HSE06@PBE gives InGa2AlAs4 (Pm) a calculated minimum direct band gap of 1.289 eV.